Computed values

DFT (r2SCAN) gives a neutral silicon vacancy (V_{Si}) in HfNiSi (space group Pnma) (in the silicon-rich limit) an unrelaxed defect formation energy of 4.03 eV and a total magnetic moment change ΔM of 0.0 Bohr magnetons. hybrid DFT (HSE06) gives the scandium–gallium complex (Sc_{Hf}–Ga_{Hf}) in ordered Hf₀.₅Zr₀.₅O₂ (space group Pc) (atomically ordered alloy) (remark: the host may rearrange around Ga_Hf–Sc_Hf(0)) a pairing energy (> 0 is attractive) for Ga_{Hf} (q = 0) + Sc_{Hf} (q = 0) ⇌ (Ga_{Hf}–Sc_{Hf}) (q = 0) of 0.89 eV. r2SCAN+rVV10 with HSE06 band edges predicts that a tellurium interstitial (Teᵢ) in W₃Te₂Se₄ (space group P6̄m2) (in the growth environment that most promotes this defect) (remark: further charges may be stable) has a formation energy at the VBM for charge state 0 of 1.65 eV and a formation energy at the VBM for charge state -2 of 4.46 eV. r2SCAN+rVV10 gives the (001) surface of Ag3SnSe2S2 (space group C2) (ending in half a plane of Ag over Se) a WF of 5.8 eV. DFT (r2SCAN) predicts that LaMg₄Co(001) (space group Pmma) (top layer Mg, then 2 Mg and, on the other side, top layer Co, then 2 Mg) has a mean surface excess energy per unit area of 0.86 J/m2 and an isotropic part of the mean tensile surface stress of 0.3 N/m. r2SCAN with HSE06 band edges gives an oxygen interstitial (Oᵢ) in BaBi₂O₆ (space group P3̄1m) a trap level Et − Ev (+4/+3) of 0.07 eV, a trap depth Ec − Et (+4/+3) of 2.75 eV, a trap level Et − Ev (+1/0) of 1.71 eV and a trap depth Ec − Et (+1/0) of 1.11 eV. hybrid DFT (HSE06) gives an oxygen vacancy (V_{O}) in double perovskite La₂ZnTiO₆ (4e Wyckoff site, (x, y, z) = (0.34, 0.22, 0.04)) a trap level Et − Ev (+2/+1) of 3.16 eV, a trap depth Ec − Et (+2/+1) of 1.52 eV, a trap level Et − Ev (+1/0) of 3.24 eV, a trap depth Ec − Et (+1/0) of 1.44 eV, a trap level Et − Ev (0/−1) of 3.83 eV and a trap depth Ec − Et (0/−1) of 0.85 eV. r2SCAN+rVV10 predicts that the (101) surface of K2SeBr6 (space group P4/mnc) (ending in Br over KBr, from the bulk band edges) has an ionization potential (IP) of 6.5 eV. r2SCAN+rVV10 with HSE06 band edges predicts that sulfur at the chlorine position (S_{Cl}) in LiNb₆Cl₁₉ (space group Pmma) (4j site at (0.15, 0.5, 0.93)) has a trap level Et − Ev (+1/0) of 0.19 eV, a trap depth Ec − Et (+1/0) of 1.49 eV, a trap level Et − Ev (0/−1) of 1.07 eV and a trap depth Ec − Et (0/−1) of 0.61 eV. hybrid DFT (HSE06) gives interstitial F in SrMgF4 (space group Cmc21) a trap level Et − Ev (+1/0) of 0.89 eV, a trap depth Ec − Et (+1/0) of 8.24 eV, a trap level Et − Ev (0/−1) of 2.31 eV and a trap depth Ec − Et (0/−1) of 6.81 eV. r2SCAN+rVV10 gives the (101) surface of CuAlSe2 (space group P42/m) (ending in Se over AlSe) a depth of empty surface states below the conduction band minimum of 0.21 eV and a tensile surface stress τ averaged over in-plane directions of 0.2 N/m. r2SCAN with HSE06 band edges gives Mg vacancy in SrMgSbF (space group P4/nmm) (in the growth that favours it most) (remark: further charges may be stable) a formation energy with the Fermi level at midgap of 0.78 eV.